Simulation summary

crystal, space group, system, theory, length of the most stretched Ge–Si bond at 0% tensile strain [Å], length of the most stretched Ge–Si bond at 1% tensile strain [Å], length of the most stretched Ge–Si bond at 2.5% tensile strain [Å], length of the most stretched Ge–Si bond at 5% tensile strain [Å], length of the most stretched Ge–Si bond at 7.5% tensile strain [Å], length of the most stretched Ge–Si bond at 10% tensile strain [Å]
Ge, Fd-3m, "ordered alloy with Si on 1 of 2 Ge sites, neutral GeSi cell of symmetry F-43m, in tension along [111], other stresses relaxed", r²SCAN, 2.402, 2.417, 2.441, 2.487, 2.537, 2.593